Simulation summary

amorphous SiO₂ surface with an OH density of 4.1 nm⁻², reaction O-SiMe2(NMe2)* + H2O → O-SiMe2(OH)* + HNMe2 (co-reactant's ligand exchange; following O-H* + SiMe2(NMe2)2 → O-SiMe2(NMe2)* + HNMe2; the grafted Si is bonded to one O of the surface), slab model with a 1.45 nm² lateral cell / RPBE//r²SCAN+rVV10 (remark: r2SCAN+rVV10 missed its lab check on barriers; a higher saddle may lie on the way; one patch of a glass that a learned potential made; the saddle covers only a later part of the step) / ΔE‡ (largest minimum-to-saddle-point energy rise): 1.19 eV / E_TS − E(separated reactants): 0.85 eV
bare Ta(110), reaction N2H4 → NHNH2* + H* (dissociative adsorption), 1.23 nm² cell / RPBE//r²SCAN+rVV10 (remark: r2SCAN+rVV10 missed its lab check on barriers) / E_a (relative to the adsorbed state): 0.46 eV / E_TS − E(separated reactants): -0.48 eV / reverse activation energy: 2.08 eV